First-principles data

step in which adsorbed Rh(CH3)Cl2 and adsorbed H react to give adsorbed RhCl2 and adsorbed CH4 on Rh(111) / harmonic transition-state theory on optB88-vdW//rev-vdW-DF2 (remark: the same calculation in rev-vdW-DF2 missed its lab check on barriers) / log10 of the forward rate constant in s⁻¹ (200 °C, per site at unit coverages) 6.8 / log10 of the forward rate constant in s⁻¹ (300 °C, per site at unit coverages) 7.8 / log10 of the forward rate constant in s⁻¹ (400 °C, per site at unit coverages) 8.6 / log10 of the backward rate constant in s⁻¹ (300 °C, per site at unit coverages) 4.1